Computed values

compound; space group; case; theory; remark; result
ordered Mg0.5Zn0.5Se; P-4m2, tetragonal; tantalum in an interstitial position (Ta_i), ordered phase of the alloy; DD-RSH-CAM; "a lower state may be missing; this method missed its lab check"; lowest stable charge 0.00 e
bare Mo(110) surface; -; "C atom (in C5H5; bonded to H and 2 C, and to Mo of the surface) of the adsorbed product of the step CoCp2 → Co(C5H5)* + C5H5*, areal coverage of 0.89 per square nanometer"; r2SCAN ΔSCF on r2SCAN+rVV10 geometries; "its lab check passed, but had no case like this; the product may have lower forms"; core-level C 1s binding energy (from the Fermi level, calibrated to one measured line) 284.06 eV
a-InGaZnO (In:Ga:Zn = 2:1:2); -; O atom (bonded to 2 In and 2 Zn at 2.03 to 2.22 Å), pristine structure from quench run 5; DFT-r2SCAN; "such values missed their lab check; a learned potential made the glass; the sign means little, as η is near 1"; "quadrupole coupling C_Q of ¹⁷O 2.49 MHz; field-gradient asymmetry η 0.98"
amorphous HfSiO4; -; reaction Hf-O + H2S → Hf-SH + H-O of one molecule with one Hf-O bond, at one 2.06 Å bond picked as typical, with the attacked Hf bonded to 6 O, and the leaving O to 3 Hf at angles of 111° and 115° to the bond, at the transition state; r2SCAN+rVV10; "a learned potential made the glass; other bonds change too; the attacked bond doesn't fully break"; "Bader charge of the attacked Hf 2.66 e; Bader charge of the leaving O -1.29 e; Bader charge of the molecule's S -0.45 e; Bader charge of the transferred H 0.47 e"
bromellite (beryllia); -; bromine in an interstitial position (Br_i), in the energetically most favorable arrangement on its migration route; DFT-r2SCAN; "a rival form or path lies close; not checked against measurements"; "lowest principal value of the elastic dipole (positive if it expands the crystal) (charge +1, Fermi level at the valence band top) 29.6 eV; middle principal value of the elastic dipole (positive if it expands the crystal) (charge +1, Fermi level at the valence band top) 35.4 eV; highest principal value of the elastic dipole (positive if it expands the crystal) (charge +1, Fermi level at the valence band top) 47.0 eV"
Ta–O bond cleavage in TaO(OH)2-OTaO(OH)2 (a cluster model of Ta2O5) by OH⁻ in aqueous solution; -; hydrolysis in 1 M etchant with 6 extra explicit solvent waters; ωB97M-V/C-PCM//B3LYP-D4; "this method missed its lab check; the change with temperature is unreliable; the metal has fewer neighbors than in many solids, so may react far more easily than its film; the metal may hold too few waters; ωB97M-V's barriers on metals are below measured ones; forms with a further bridge, which can be much lower, were left out"; log10 of the Eyring rate per bond in s⁻¹ (80 °C, 1 mol/L of etchant) 2.5
O3* → O2* + O* on Ru(0001) already carrying 2.9 × 10¹⁴ PF3/cm²; -; slab area 1.02 × 10⁻¹⁴ cm² per cell; optB88-vdW//rev-vdW-DF2; "the same calculation in rev-vdW-DF2 missed its lab check on clean surfaces' barriers; an adsorbed state may be short-lived; no saddle was found on the path"; energy of the proposed path's top above the separately adsorbed products 6.55 eV
a-In-Ga-Zn-O (In:Ga:Zn = 1:3:2) containing an H_i defect; -; model 3 (168 atoms/cell), Fermi level at EC, reservoir ½H2; DFT-HSE06; "a learned potential made the glass; the activation energy is too high, to judge by measurements"; lowest formation energy plus long-range migration barrier (charge +1) 0.57 eV
single-layer WSe2 nanosheet; -; one impact of a neutral 25 eV Kr atom, 0° (normal) incidence, 0.51 Å from Se at the surface top and 1.48 Å from W 1.7 Å below the top, 0 K, depth below the topmost host atom, negative for positions above it; r2SCAN molecular dynamics; one trajectory, not a mean; "kinetic energy of the projectile (at 73.6 fs) 1.19 eV; kinetic energy of the projectile (at 107 fs) 2.05 eV; kinetic energy of the projectile (at 135.2 fs) 2.60 eV; kinetic energy of the projectile (at 161.4 fs) 2.73 eV; kinetic energy of the projectile (at 187.3 fs) 2.74 eV"
TaN (tantalum mononitride); P-62m, hexagonal; argon in an interstitial position (Ar_i), in a 1 bar argon atmosphere, barring compound formation; DFT-r2SCAN; "not checked against measurements; the small cell strains the interstitial, raising its energy"; "log10 of the solubility in Ar atoms per host atom (100 °C) -188.1; log10 of the solubility in Ar atoms per host atom (400 °C) -107.7; log10 of the solubility in Ar atoms per host atom (800 °C) -70.5"
clean rhodium (111) surface; -; ordered monolayer of the thiol C12H23F3S (R-SH → RS* + ½ H2, R = 12,12,12-trifluorododecyl), 3.22 molecules/nm², 1 per cell; BEEF-vdW on rev-vdW-DF2 geometries; not checked against measurements; "reaction energy per molecule (from the uncoated surface and the gas, negative if favourable) -2.33 eV; work function of the uncoated surface 5.37 eV"
CH2CCH2 adsorbed on the Si-terminated (111) face of NiSi2 after preadsorption of 5.2 CH3 species per nm²; -; slab area 1.15 × 10⁻¹⁴ cm² per cell; r2SCAN+rVV10//rev-vdW-DF2; the same calculation in rev-vdW-DF2 missed its lab check on clean surfaces; "adsorption energy (negative if bound) -1.84 eV; change in adsorption energy from the clean surface (positive if weaker) 0.48 eV"